Computed values

With r²SCAN on r²SCAN+rVV10 geometries, we obtain for a surface Cu atom (bonded to 8 Cu, and to C of the adsorbate; 0.1 Å above the adsorbate-free surface's top heavy atom) beside intact adsorbed hexafluoroacetylacetone (enol) on bare Cu(100) (coverage 0.99 per nm²) an atoms-in-molecules (AIM) charge on Cu in the ground state of 0.11 e and a Q_Bader of Cu (final state, incl. core-hole charge) of 0.60 e.

Calculations on dissolved Ge in Nb2N (P-31m) (rich limits set by the pure elements or spontaneous vacancies, ignoring other compounds) with RPBE on r²SCAN geometries (remark: not checked against measurements; a lower, disordered structure isn't counted; this route is in doubt) yield an activation energy for interstitial diffusion at equilibrium under Nb-rich conditions, referenced to the most stable site of 3.60 eV and an activation energy for interstitial diffusion at equilibrium under N-rich conditions, referenced to the most stable site of 4.43 eV.

With r²SCAN+rVV10, we obtain for SiH3(NMe2) adsorbed on bare Si(111), with adatoms and rest atoms (2×2) (coverage 0.65 per nm², reacted: split into SiH3 (on Si) and C2H6N (on Si), 1 Si-N bond opened) (remark: this method missed its lab check; other products may be lower) an energy of reactive adsorption from the gas phase, negative for exothermic adsorption of -2.11 eV.

Calculations on Ba-doped rock-salt SrO (2 Ba replacing Sr in 16 formula units) (one quasi-random cell, stress-free, space group Fmmm) with GGA-PBEsol (remark: not checked against measurements) yield a frequency of the lowest optical mode at Γ in the 32-atom cell without LO-TO splitting of 85 1/cm and a highest optical phonon frequency at q = 0 (32-atom cell, no non-analytical correction) of 422 1/cm.

Calculations on a Na_Mo center in 2H-MoTe2 with r²SCAN+rVV10 with HSE06 band edges yield a (-/0) charge transition level above the VBM of 0.42 eV, a (-/0) charge transition level below the CBM of 0.77 eV, a (2-/-) charge transition level above the VBM of 0.71 eV and a (2-/-) charge transition level below the CBM of 0.48 eV.

With HSE06 on r²SCAN geometries, we obtain for an O atom (bonded to 2 In and 1 Zn; 3.36 Å from the defect) at interstitial H (charge +1; as a hydroxyl; nearest metals In at 2.6 Å, In at 2.7 Å, Ga at 2.7 Å, In at 2.8 Å and In at 3.0 Å) in amorphous In-Ga-Zn-O (In:Ga:Zn = 2:1:2) (remark: such values missed their lab check; a learned potential made the glass) a ¹⁷O quadrupolar coupling constant C_Q of 5.34 MHz.

Calculations on the gas-phase dissociation MoCl2(PMe3) → MoCl(PMe3) + Cl with CCSD(T)//ωB97X-D3(BJ) (remark: not checked against measurements) yield a bond dissociation energy at 0 K of 4.00 eV.

Calculations on B on Si's site next to Si on Hf's site in HfSiO4 (I41/amd) (charge -1, atom: Si with 5 O at 1.70 to 1.91 Å, part of the defect) with r²SCAN ΔSCF (remark: such values missed their lab check; the frozen core may make Si's shifts 10 to 20% too large) yield a Si 2p core-level shift (CLS) referenced to the ideal bulk crystal of 1.52 eV, a Si 2p initial-state CLS vs. defect-free bulk of 1.82 eV and a final-state term of the Si 2p CLS (referenced to the defect-free bulk) of -0.30 eV.

With r²SCAN+rVV10, we obtain for a Pca2_1 Hf0.5Zr0.5O2(111) ferroelectric capacitor with Rh(111) electrodes under short-circuit boundary conditions (6 cation planes thick, ordered alloy, fcc Rh strained to fit the film, abrupt single-domain model, polarization counted from cubic fluorite, with 1/2 N added for each outermost cation at its top interface, polarized away from the top interface, at the interface that the polarization points toward) (remark: not checked against measurements) a 2D density of O(film)···Rh(electrode) close contacts of 6.6 per nm², a shortest O(film)–Rh(electrode) distance of 2.02 angstrom, an average O(film)–Rh(electrode) bond length of 2.06 angstrom, a 2D density of Zr(film)···Rh(electrode) close contacts of 17.7 per nm², a shortest Zr(film)–Rh(electrode) distance of 2.87 angstrom and an average Zr(film)–Rh(electrode) bond length of 3.37 angstrom.

With DD-PBE0 on HSE06 geometries, we obtain for an Au_i center in 4H-SiC (4H polytype, charge +2, spin 1/2, about Cs symmetry, nucleus: C with 4 Si at 1.86 to 1.89 Å, 2.85 Å from the atom with the most spin, mean of 2 alike) an isotropic HFCC for ¹³C of 9.87 MHz, a b(¹³C) (where A∥ = a + 2b) of 5.10 MHz and a spin density integrated over the atom's Voronoi cell of 0.045 electrons.

Calculations on a Hg_Hf center in monoclinic HfO2 (P21/c) (charge -3, spin 1/2, about C1 symmetry, nucleus: O with 2 Hf at 1.93 to 2.01 Å and 1 Hg at 2.28 Å, 2.28 Å from the atom with the most spin) with PBEsol on HSE06 geometries (remark: this charge is never the stable one) yield an isotropic part of the ¹⁷O hyperfine tensor of -72.4 MHz, a uniaxial hyperfine constant b of the oxygen-17 nucleus (A∥ = a + 2b) of -6.84 MHz, a ¹⁷O quadrupole coupling constant of -0.53 MHz and a spin density integrated over the atom's Voronoi cell of 0.059 electrons.

With harmonic transition-state theory on r²SCAN+rVV10//rev-vdW-DF2, we obtain for the elementary step SiH2I2(ads) → SiH2I(ads) + I(ads) on Ni-terminated δ-Ni2Si(100) (cell axes b < a < c) at Ni precoverage of 22.9 nm⁻² (1.05 nm² cell) (remark: the same calculation in rev-vdW-DF2 missed its lab check on clean surfaces' barriers; may include the slab's own magnetism; an adsorbed state may be short-lived; the saddle is mainly another motion than the bond's breaking; further bonds break past the saddle) a log10 k_b (s⁻¹ per site, unit coverages) at 300 °C of -11.8.

With r²SCAN+rVV10, we obtain for Pb-substituted perovskite SrTiO3 (6 Pb on Sr sites per 8 formula units) (one quasi-random cell, stress-free, space group P4mm) (remark: not checked against measurements) a ⟨Pb–X⟩ bond length of 2.664 angstrom, a d_min of Pb bonds of 2.507 angstrom, an effective coordination number (ECN) of lead of 8.7, a largest Pb displacement magnitude u_max from ideal positions of 0.44 angstrom, a ⟨Sr–X⟩ bond length of 2.727 angstrom and a d_min of Sr bonds of 2.644 angstrom.

With r²SCAN, we obtain for a Zn atom (bonded to 4 O; 2.73 Å from the defect) at interstitial H (charge -1; as H on metal; nearest metals Zn at 1.6 Å, Zn at 2.2 Å, Zn at 2.7 Å, In at 2.8 Å and Zn at 3.0 Å) in amorphous In-Zn oxide (In:Zn = 2:1) (remark: such values missed their lab check; a learned potential made the glass; usually not the lowest form at this charge; includes a lasting rearrangement of the glass) a ⁶⁷Zn quadrupole coupling constant (C_Q) of 21.7 MHz and an EFG tensor asymmetry of 0.48.

With ωB97X-D3(BJ), we obtain for an intermediate complex in the ligand exchange ZrF4 + BCl3 → ZrClF3 + BCl2F in the gas phase (singlet, with both the old and the new bonds) a r(Zr–F) of the scissile bond of 2.33 angstrom, a Mayer bond order for the zirconium–fluorine bond that undergoes cleavage in the reaction of 0.21, a r(B–Cl) of the scissile bond of 1.90 angstrom, a Mayer bond order for the boron–chlorine bond that undergoes cleavage in the reaction of 0.91, a r_Zr–Cl (bond formed during the reaction) of 2.69 angstrom and a Mayer bond order (MBO) of the Zr–Cl bond created during the reaction of 0.44.

Calculations on the etch step (*Ge)GeCl3 + HCl(g) → *GeH + GeCl4(g) (HCl breaking the last Ge-Ge back bond) on Ge(111) with a single hydrogen atom chemisorbed on each first-layer germanium atom (1.25 nm² cell) with HSE06-D3(BJ)//r²SCAN+rVV10 (remark: its k-points omit Γ, so the gap may be too wide) yield a lowest unoccupied energy level of the slab relative to vacuum after the reaction step and removal of any gaseous product of -3.05 eV.

Calculations on Rh(CH2CHCH2)(CO)2 adsorbed on a MnP-type RhSi(011) slab (axes b < a < c), Si-terminated and precovered with 7.6 I per nm² (1.58 nm² cell) with r²SCAN+rVV10//rev-vdW-DF2 (remark: a rough estimate, and no saddle; the path's top lies elsewhere) yield a penetration energy of the molecule through the preadsorbed layer vs. gas phase of 1.20 eV.

With binary-encounter-Bethe (BEB) theory on G0W0 levels//ωB97X-D3(BJ), we obtain for gaseous PCl2(OtBu) (name: (tert-butoxy)dichlorophosphine) (remark: not checked against measurements) a 10 eV total electron ionisation (EI) cross-section of 0.0169 Å², a 12 eV total electron ionisation (EI) cross-section of 0.503 Å², a 15 eV total electron ionisation (EI) cross-section of 2.75 Å², a 20 eV total electron ionisation (EI) cross-section of 7.99 Å², a 30 eV total electron ionisation (EI) cross-section of 15.5 Å² and a 50 eV total electron ionisation (EI) cross-section of 21.7 Å².

With GGA-PBEsol, we obtain for boron diffusion along the (11-23)[1-100] symmetric tilt grain boundary in hexagonal close-packed ruthenium (remark: the same calculation in r2SCAN missed its lab check) a migration activation energy E_m of the B interstitial along [1-100] of 1.42 eV and a migration activation energy E_m of the B interstitial along [11-2-2] of 1.72 eV.

With r²SCAN+rVV10, we obtain for wurtzite AlN alloyed with Mg and Ti at 16.7% and 16.7% of the cation sites, respectively ((0001) film at 0% biaxial strain, one quasi-random Al32Mg8Ti8N48 cell, lowest unconstrained path found for polarization reversal in 48 formula units) a V/N_cation at the transition state of 22.08 Å^3, a (c/a)_TS of 1.577 and a calculated bandgap energy (at the transition state) of 1.86 eV.

Calculations on a Ga atom (bonded to 4 O; 3.80 Å from the defect) at interstitial H (charge +1; as a hydroxyl; nearest metals In at 2.7 Å, In at 2.8 Å, In at 3.0 Å, Ga at 3.2 Å and Ga at 3.3 Å) in amorphous InGaZnO4 of low density (5.53 g/cm³) with r²SCAN (remark: not checked against measurements; a learned potential made the glass; includes a lasting rearrangement of the glass; without the cell's charged background, about 0.2 eV higher per unit of positive charge; with the core hole its sign may differ) yield a Ga 1s binding energy shift without final-state effects, relative to the Ga average in the defect-free film of 0.50 eV and a Ga 1s binding energy shift in the initial-state approximation, relative to the same atom without the defect of 0.42 eV.

Calculations on an O vacancy (charge +2; 1.9 Å into the amorphous SiO2 from the interface; nearest its centre are O at 1.1 Å, Si at 1.7 Å and O at 2.3 Å) in a stack of orthorhombic Hf0.5Zr0.5O2(100) on amorphous SiO2 with PBEsol on HSE06 geometries (remark: atoms' shifts narrowly missed their lab check; one small model of the interface; the alloy is an ordered stand-in; includes a wider rearrangement of the stack; atoms move off their sites; the defect has rebonded away from its first site) yield a defect-induced O 1s core-level binding-energy shift without final-state effects, for an individual atom 3.3 Å from the defect centre of 0.15 eV, a defect-induced Si 2p core-level binding-energy shift without final-state effects, for an individual atom 3.3 Å from the defect centre of 0.40 eV, a defect-induced O 1s core-level binding-energy shift without final-state effects, for an individual atom 3.4 Å from the defect centre of 0.46 eV, a defect-induced O 1s BE shift without final-state effects (one atom 3.7 Å from the defect center, lower signed value of the 2 site types there) of 0.65 eV and a defect-induced O 1s core-level binding energy shift (initial-state approximation, single atom at 3.7 Å from the defect centre, higher-valued of 2 groups there) of 0.85 eV.

Calculations on a surface Ta atom (bonded to H and 10 Ta; level with the adsorbate-free surface's top heavy atom; one of 2 alike) beside the adsorbed product of the step Et* → CH2=CH2* + H* (earlier: Et is adsorbed alone) on bare Ta(110) (coverage 0.81 per nm²) with PBEsol ΔSCF on r²SCAN+rVV10 geometries (remark: the product may have lower forms) yield a Ta 4f7/2 binding energy (referenced to the Fermi level, calibrated to one measured line) of 21.87 eV and a Ta 4f7/2 chemical shift referenced to the substrate's own Ta 4f7/2 line of 0.31 eV.

With r²SCAN, we obtain for nitrogen-vacancy-assisted migration of nitrogen-site beryllium in TaTiN2 (I41/amd) (an ordered alloy) (remark: not checked against measurements) a solute–vacancy binding enthalpy at 0 K (positive when the pair is bound) of 0.09 eV.

Calculations on gaseous Ti(SiH3)(OMe)3 (name: trimethoxo(silyl)titanium) with binary-encounter-Bethe (BEB) theory on G0W0 levels//ωB97X-D3(BJ) (remark: not checked against measurements) yield a rate coefficient for ionization by electron impact (Maxwell–Boltzmann distribution, k_BT_e = 2 eV) of 6.7e-16 m³/s, a rate coefficient for ionization by electron impact (Maxwell–Boltzmann distribution, k_BT_e = 3 eV) of 5.1e-15 m³/s, a rate coefficient for ionization by electron impact (Maxwell–Boltzmann distribution, k_BT_e = 5 eV) of 3.2e-14 m³/s and a rate coefficient for ionization by electron impact (Maxwell–Boltzmann distribution, k_BT_e = 10 eV) of 1.6e-13 m³/s.

Calculations on gaseous WCl5(OEt) (name: pentachloro(ethoxo)tungsten) with G0W0@ωB97X-D3(BJ)//ωB97X-D3(BJ) (remark: not checked against measurements) yield a binding energy of occupied level 13, counted from the highest, with levels of like energy grouped of 14.9 eV, a binding energy of occupied level 14, counted from the highest, with levels of like energy grouped of 16.0 eV, a binding energy of occupied level 15, counted from the highest, with levels of like energy grouped of 17.3 eV, a binding energy of occupied level 16, counted from the highest, with levels of like energy grouped of 18.0 eV, a binding energy of occupied level 17, counted from the highest, with levels of like energy grouped of 21.5 eV and a binding energy of occupied level 18, counted from the highest, with levels of like energy grouped of 24.7 eV.

With r²SCAN on r²SCAN+rVV10 geometries, we obtain for an N atom (bonded to 2 N, and to Zr of the surface) of intact adsorbed benzotriazole on clean (-111)-oriented monoclinic ZrO2 surface (coverage 0.75 per nm²) (remark: less sure, as electrons probably drifted into a level that the hole pulls down) a Q_Bader of N (final state, incl. core-hole charge) of -0.41 e and an increase in the adsorbate's Bader electron population with the core hole (an overestimate of the charge transfer) of 0.20.

With r²SCAN+rVV10, we obtain for one HF molecule in Si44O66 model of amorphous SiOₓ with x = 1.5 (at one cell's lowest site, centred 2.68 Å from the nearest atom of the undisturbed glass, closest contact H to O 1.73 Å, at rest) (remark: the glass is a bond-switching model) a highest harmonic frequency from the guest-only partial Hessian of 3560 1/cm, a 2nd highest harmonic vibrational wavenumber of the guest in the rigid glass of 710 1/cm, a guest harm. vib. freq. (3rd highest, glass fixed) of 610 1/cm, a guest harm. vib. freq. (4th highest, glass fixed) of 180 1/cm, a guest harm. vib. freq. (5th highest, glass fixed) of 90 1/cm and a guest harm. vib. freq. (6th highest, glass fixed) of 80 1/cm.

Calculations on O2 adsorbed on TiN(111), with a full layer of F in the places of the next N (coverage 1.08 per nm², intact) with rev-vdW-DF2 (remark: not checked against measurements; an idealized termination; a bond of the surface opens) yield a binding energy to the surface (negative if bound) of -2.06 eV.

With G0W0@ωB97X-D3(BJ)//ωB97X-D3(BJ), we obtain for gaseous CF2BrCF2Br (name: 1,2-dibromotetrafluoroethane) a binding energy of occupied level 13, counted from the highest, with levels of like energy grouped of 19.3 eV and a binding energy of occupied level 14, counted from the highest, with levels of like energy grouped of 19.8 eV.

Calculations on gaseous AlCl(SH) (name: chloro(sulfanyl)aluminium) with binary-encounter-Bethe (BEB) theory on G0W0 levels//ωB97X-D3(BJ) (remark: not checked against measurements) yield an electron kinetic energy at the ionisation cross-section peak (E_peak) of 59 eV.

With r²SCAN+rVV10, we obtain for the tetragonal SrTiO3(001) surface with SrO termination, bare to begin with, plus 14.9 adsorbed HF per nm² (1.21 nm² cell) (remark: a rebuilt layer, which a real surface needn't reach) an initial mean Bader charge of surface O later bonded to 1 added H of -1.34 e, a mean net atomic charge (Bader) after modification, surface O with 1 added H neighbors of -1.36 e, a mean length of the intact back bonds to Sr, Ti before the modification (surface O bonded to 1 H of the added atoms) of 2.270 Å and a mean length of the intact back bonds to Sr, Ti after the modification (surface O bonded to 1 H of the added atoms) of 2.448 Å.